DFT results

LAK on r2SCAN geometries gives an In atom (bonded to 6 O; 3.81 Å from the defect) at an O vacancy holding one H (charge -1; as H on metal; the missing O was bonded to 3 In and 1 Zn; nearest metals In at 1.7 Å, In at 2.3 Å, In at 2.5 Å, In at 2.5 Å and Zn at 3.5 Å) in a-In-Zn-O (cation ratio In:Zn = 1:1) (remark: such values missed their lab check, which had only other elements; a learned potential made the glass; it may ionize in a larger cell; metals trap two of the electrons, and in HSE06 such forms are almost never as stable as charge +1) a C_Q (e²qQ/h) of ¹¹⁵In of 228 MHz.

DFT (r2SCAN) gives interstitial F in amorphous In-Zn oxide (In:Zn = 1:2) (Fermi level at the conduction band minimum, against ½F2) (remark: a learned potential made the glass; not checked against measurements) a standard deviation of the formation energy over sites, charge state -1 of 0.25 eV.

HSE06 ΔSCF on r2SCAN+rVV10 geometries gives a Br atom (bonded to Si of the surface; accepting an H bond from N) of reacted HfBr4 (split into Br3Hf (on N) and Br (on Si)) on amorphous Si3N4 surface with 4.3 NH2 and 4.3 NH groups per nm² (surface coverage 0.86 nm⁻²) (remark: not checked against measurements; one small patch, and a learned potential made the glass; the surface is metastable, as it has a lower form; other products may be lower) a Br 3d5/2 BE shift (reference: Br attached to Hf in HfBr4 vapor) of -2.81 eV.

rev-vdW-DF2 gives CH2CHCH2 on Ru(0001) a net Bader charge of the adsorbate of -0.41 e, an adsorption-induced work function shift Δφ for a surface area of 1.02 nm² per adsorbate of -0.75 eV and a harmonic ν_max of the adsorbate of 3063 1/cm.

transition-state theory on r2SCAN+rVV10 with RPBE's prefactor gives a single Co adatom on Co(10-10) (remark: this method missed its lab check on barriers) a hopping rate per path in the second easiest direction at 25 °C of 1.3e-05 s⁻¹, a hopping rate per path in the second easiest direction at 100 °C of 0.037 s⁻¹, a hopping rate per path in the second easiest direction at 250 °C of 320 s⁻¹ and a hopping rate per path in the second easiest direction at 400 °C of 49000 s⁻¹.

optB88-vdW//rev-vdW-DF2 gives decomposition of surface-bound SiH to H* and Si* on Si-terminated NiSi2 (111) (remark: not checked against measurements) a reaction energy E_rxn, non-interacting separate adsorbates of -0.32 eV.

RPBE ΔSCF on r2SCAN+rVV10 geometries predicts that a C atom (bonded to H and 2 C, and to Ti of the surface) of intact adsorbed MgCp2 on clean C54 TiSi2(001) surface (surface coverage 0.64 nm⁻²) (remark: not checked against measurements; the thin slab distorts; the surface is metastable, as it has a lower form; partly dissociated, with a bond stretched by over 18%) has a core-level C 1s binding-energy shift (relative to C bonded to H, 2 C and Mg in gaseous MgCp2, after adding the adsorbate-free surface's work function) of -2.15 eV.

HSE06-D3(BJ)//r2SCAN+rVV10 gives the etch step CH3Cl(g) → CH3 (on 1 O) + Cl (on 1 Ti) (CH3Cl breaking its C-Cl bond) on bare anatase TiO2(101) surface (1.16 nm² supercell) (remark: not checked against measurements) a pre-reaction adsorption energy, negative for a bound state of -0.65 eV and a reaction energy from the separated reactants to the product of -0.83 eV.

HSE06 ΔSCF on r2SCAN geometries gives an In atom (neighbours O at 2.12, 2.15, 2.17, 2.25 and 2.43 Å; H at 1.91 Å; nearest metal Zn at 3.01 Å; 1.91 Å from the defect) at an O vacancy holding two H (charge 0; as two H on metals; the missing O was bonded to 2 In and 1 Ga; nearest metals Ga at 1.7 Å, In at 2.0 Å, In at 2.4 Å, Ga at 3.3 Å and Zn at 3.8 Å) in a-InGaZnO4 at a low density of 4.75 g/cm³ (remark: not checked against measurements; a learned potential made the glass) an In 3d BE shift vs. mean In BE of the defect-free film of -0.16 eV.

rev-vdW-DF2 predicts that the bond-breaking step C2H4* → CH2CH* + H* on carbon-precovered rhodium (111), 4.0 C nm⁻² (supercell area of 1.01 nm²) (remark: this method missed its lab check on clean surfaces' barriers; any barrier to entering the layer is left out) has an apparent activation barrier, referenced to the gas-phase reactant of -0.53 eV.

DD-r2SCAN gives the Mo interstitial in monoclinic hafnium dioxide (space group P2_1/c) (spin-polarized, total moment 1 μB at charge state +3 and 2 μB at charge state +2, not the lowest-energy structure but a metastable one at charge state +3) (remark: the host also self-traps holes; such values missed their lab check) a 0 K emission peak width (FWHM) for capture of a VBM hole by the +2 charge state of 0.52 eV.

harmonic transition-state theory on RPBE//rev-vdW-DF2 gives the bond-breaking step that turns adsorbed SiCl3I into adsorbed SiCl3 plus iodine adatom on Ni/Si-terminated NiSi(111) a 300 °C reverse rate constant per site at unit coverages, log10(k/s⁻¹) of -5.7 and a log10 of the fraction of gas-phase collisions with the surface that lead to reaction at 300 °C of -12.1.

HSE06-D3(BJ)//r2SCAN+rVV10 gives a neutral C atom on Si's site in clean Si(001)-2×1, strained by +1.5% in its plane (2.44 nm² cell) (remark: r2SCAN+rVV10 missed its lab check) a segregation energy from the ninth atomic layer to the sixth atomic layer (negative if favourable) of -0.03 eV.

HSE06 on r2SCAN geometries predicts that the coherent twin boundary on (111) in GaSb (space group F-43m) (a rotation twin, with 10×10²⁰ free holes per cm³) (remark: not checked against measurements; the cell has little or no gap) has a planar fault energy of 19.1 mJ/m².

r2SCAN ΔSCF on r2SCAN+rVV10 geometries gives a C atom (in C7H11HfN; bonded to H, 2 C and Hf; one of 5 alike) of the adsorbed product of the step O-H* + O-Hf(C5H5)(NMe2)2* → (O)2Hf(C5H5)(NMe2)* + HNMe2 (earlier: HfCp(NMe2)3 binds at O-H and loses NMe2 as HNMe2) on a-SiO2 (4.1 OH/nm²) (surface coverage 0.69 nm⁻²) (remark: not checked against measurements; one small patch, and a learned potential made the glass; the surface is metastable, as it has a lower form; the product may have lower forms) a C 1s XPS chemical shift vs. C bonded to H, 2 C and Hf in the free HfCp(NMe2)3 molecule of 0.81 eV, an initial-state part of the C 1s shift (relative to C bonded to H, 2 C and Hf in gaseous HfCp(NMe2)3) of 1.22 eV and a final-state (screening) part of the C 1s shift (relative to C bonded to H, 2 C and Hf in gaseous HfCp(NMe2)3) of -0.41 eV.

transition-state theory on HSE06-D3(BJ)//r2SCAN+rVV10 gives the reaction Si-H* + SiMe3(NMe2) → Si-SiMe3* + HNMe2 (SiMe3(NMe2) = (dimethylamino)trimethylsilane) on H-terminated Si(110) (one H per top-layer Si atom) (1.25 nm² supercell, gas pressure 10 Pa) (remark: r2SCAN+rVV10 missed its lab check on sticking probabilities; a higher saddle may lie on the way; the saddle covers only part of the step) a base-10 logarithm of the per-site net rate in s⁻¹ at 150 °C, assuming no competing reactions of -17.8, a base-10 logarithm of the per-site net rate in s⁻¹ at 250 °C, assuming no competing reactions of -14.9, a base-10 logarithm of the per-site net rate in s⁻¹ at 350 °C, assuming no competing reactions of -12.9 and a base-10 logarithm of the per-site net rate in s⁻¹ at 450 °C, assuming no competing reactions of -11.4.